Simulation summary

formula; space group; system; theory; N(E) within ~0.4 eV of EF [states/eV per atom]
SnSi₄C; No. 44; neutral silicon-on-carbon antisite (Si_C), 30-site supercell; r2SCAN meta-GGA; 0.097